Simulation summary

Zn2SnSe4 (No. 111) by OFR2 => calculated energy band gap 0.62 eV